Calculated properties

[PET-OMat-S (machine-learned potential)] Al5In3P2As2Sb4 (space group Cm): formation energy = -0.23 eV per atom
[optB88-vdW] BaNbO6SrZr (space group Pmmm) (remark: doubtful: it includes the strain energy of another functional's geometry): formation energy = -3.44 eV per atom
[DFT-LDA] AuCoSb4 (space group C2/m) (remark: doubtful: it includes the strain energy of another functional's geometry): formation energy = 0.12 eV per atom
[MS2] lanthanum lutetium oxide (space group P3m1) (remark: doubtful: it includes the strain energy of another functional's geometry): formation energy = -3.43 eV per atom
[r2SCAN+rVV10] AuInSi (space group I4mm) (remark: doubtful: it includes the strain energy of another functional's geometry): formation energy = 0.27 eV per atom
[MACE-MPA-0+D3(BJ) (machine-learned potential)] SnGeSi2O8 (space group C2): formation energy = -2.32 eV per atom
[r2SCAN meta-GGA] Li8O6Ta (space group R-3) (remark: doubtful: it includes the strain energy of another functional's geometry): formation energy = -2.19 eV per atom
[PBE+U] AgCo3O12V4 (space group C2/m): formation energy = -1.87 eV per atom
[PET-MAD-S 1.6 (machine-learned potential)] Cd5Se4Te (space group I-4m2): formation energy = -0.72 eV per atom
[PBE+D3(BJ)] AuBiLi2 (space group F-43m) (remark: doubtful: it includes the strain energy of another functional's geometry): formation energy = -0.44 eV per atom
[MACE-MPA-0 (machine-learned potential)] AlAsGa3N2P (space group Cm): formation energy = -0.38 eV per atom
[MACE-MPA-0 (machine-learned potential)] MnNi3 (space group Pmmm): formation energy = -0.05 eV per atom